Q: What does PBE give for a (100)-oriented surface of alpha-cristobalite-like CO2 (6.1 Å thick layer)?
A: The surface formation energy is -0.68 J/m².

Task: estimate the PBEsol result for a (0001)-oriented surface of AlCoO3 [R-3] (17.1 Å thick layer).
Answer: surface formation energy 1.64 J/m²

Q: What does SevenNet-0 (machine-learned potential) give for a (11-20)-oriented surface of WC-type NbN [P-6m2] (8.8 Å thick layer)?
A: The surface formation energy is 2.10 J/m².

Q: What does PET-OMat-S (machine-learned potential) give for the (11-20) surface of MoRu [P-6m2] (9.6 Å film)?
A: The surface formation energy is 2.57 J/m².

Q: What does revPBE give for a (110)-oriented surface of fcc Cu (6.3 Å thick layer)?
A: The surface formation energy is 1.76 J/m².
Experiment gives Cu (Fm-3m) a mean surface energy of 1.72 J/m² (solid at melting point).

Q: What does PBE give for a (001)-oriented surface of Ta3Ge4Si2 [C222] (13.3 Å thick layer) (remark: doubtful: it includes the strain energy of another functional's geometry)?
A: The surface formation energy is 1.67 J/m².

Task: estimate the WC result for a (110)-oriented surface of FeCo [Cmme] (9.1 Å thick layer).
Answer: surface formation energy 3.16 J/m²

Task: estimate the PW91 result for the (111) surface of ceria (CeO2) [Fm-3m] (12.5 Å film) (remark: doubtful: it includes the strain energy of another functional's geometry).
Answer: surface formation energy 0.61 J/m²
Experimentally, CeO2 (Fm-3m) has a mean surface energy of 0.86 J/m² (surface enthalpy, hydrated surface, averaged over facets, calorimetry on nanoparticles).